Simulation summary

Ba₂YS₃, slab cut parallel to the (010) plane, thickness: approx. 13 Å, indexing: ordered cell, substitution: Se for outermost S / DFT-PBEsol / vacuum work function: 2.87 eV
Ga₂AlN₃ (Cc, #9), neutral vacant N site (Va_N) (site 1 of 3), 36-atom host supercell, chemical potentials taken from the elemental phases / DFT-r2SCAN / defect formation enthalpy ΔHf: 5.31 eV
Fe₅Si (Cmmm, #65) / DFT-r2SCAN (remark: doubtful: it relaxed to a cell whose proportions differ from the given one's by over 8%) / net magnetic moment μ: 2.08 μB per atom
Ga₅AlP₂As₄ (P3m1, #156), Ge on the P site (Ge_P) (site 2 of 2), 1 out of 8 / DFT-HSE06 / calculated maximum bandgap in the neighbourhood of the Fermi energy: 1.443 eV / calculated energy gap between occupied and unoccupied states: 0.000 eV
La₂Pt₃NiIn₂ (P3m1, #156), neutral vacant In site (Va_In) (next to 6 Pt), 32-atom host supercell, chemical potentials taken from the elemental phases / r²SCAN+rVV10 / defect formation enthalpy ΔHf: 2.19 eV
Sr₂CrO₃ (Immm, #71) / DFT-r2SCAN / volume: 15.1 Å^3/atom
HfCoAs (Pnma), (001) surface, 10.7 Å film / DFT-PBEsol / density of electronic states g(E) within roughly 0.2 eV on either side of the Fermi level: 0.610 states/eV per atom
Ag₅Cu (P4/mmm, #123) / HISS / calculated energy band gap: 0.00 eV
ScHf5C6 (C2/m) / PET-OMat-S (machine-learned potential) (remark: without LO-TO splitting) / maximum zone-center phonon frequency (no LO-TO splitting): 669 cm⁻¹
TaCu₃Zn₂ (P4/mmm, #123), Hf on the Ta site (Hf_Ta), 1 out of 4 / vdW-DF3-opt2 / density of electronic states g(E) within roughly 0.4 eV on either side of the Fermi level: 0.437 states/eV per atom
MgCdS₂ (Pna2₁, #33), (100) face, 7.1-Å-thick slab / SCAN / VBM depth below vacuum: 6.53 eV
Ba2CuZnO4 (P4/mmm), Sb substituting for Cu, 1 in 4 / DFT-PBEsol / density of electronic states g(E) within roughly 0.4 eV on either side of the Fermi level: 0.273 states/eV per atom
Hf2ZrS4Se2 (P1), Sb substituting for Zr, 1 in 4 / BEEF-vdW / substitution energy E_sub: 4.36 eV
TiSn3NbS10 (P3m1), neutral Sn vacancy (site 1 of 3), 45-atom cell, from the pure elements / rVV10 / defect formation enthalpy ΔHf: 5.39 eV
Y₂SiS (I4₁/amd, #141), neutral vacant S site (Va_S), 32-atom simulation cell / DFT-PBEsol / density of electronic states g(E) within roughly 0.4 eV on either side of the Fermi level: 0.345 states/eV per atom
NaAg₃HfS₄ (P4̄3m, #215), neutral vacant Hf site (Va_Hf), 36-atom simulation cell / SCAN+rVV10 (remark: doubtful: the moment doesn't fit the electron count, so bands are partly filled on this k-mesh) / net spin magnetisation per cell: 2.446 Bohr magnetons / maximum local spin moment: 0.249 Bohr magnetons
TiMn₂Ga₅ (I4/mmm, #139), (100) face, 7.6-Å-thick slab / DFT-HSE06 / density of electronic states g(E) within roughly 0.2 eV on either side of the Fermi level: 0.311 states/eV per atom / spin polarisation in the vicinity of the Fermi level: -8.28 % / maximum local spin moment: 4.064 Bohr magnetons
Ni2PtF8 (C2/m), (100) surface, 9.2 Å film / DFT-PBEsol (remark: not the ground state) / electron affinity χ: 6.64 eV
gamma-CsPbI3 (Pnma), (001) surface, 8.8 Å film / DFT-PBEsol / calculated lowest direct band-gap energy E_dir: 2.638 eV
Ti₃Cu₂O (P4₁32, #213), (001) face, 10.0-Å-thick slab / DFT-HSE06 / calculated energy band gap: 0.00 eV
CuAu-type copper indium sulfide, P on the S site (P_S), 1 out of 16 / DFT-r2SCAN / cell length a: 3.932 Å / lattice parameter c: 5.496 Å / average bond length at the dopant site (4 nearest neighbors): 2.351 Å / ΔV/V (per-atom volumes): 0.153 %
α-RbN3 (I4/mcm), Ca substituting for Rb, 1 in 8 / DFT-HSE06 / calculated maximum bandgap in the neighbourhood of the Fermi energy: 4.933 eV / calculated energy gap between occupied and unoccupied states: 0.000 eV
HfTa₅Mo₆ (Immm, #71) / DFT-HSE06 / calculated energy band gap: 0.00 eV
Fe₂NiGa inverse Heusler alloy, (110) face, 8.0-Å-thick slab / N12 / net magnetic moment μ: 1.22 μB per atom